According to r2SCAN+rVV10, the reaction Sb2(g) → Sb2* (adsorption of a growth species) on clean InAs (110) (slab model with a 1.57 nm² lateral cell) (remark: not checked against measurements) has an E_ads (negative for exothermic adsorption) of -1.76 eV.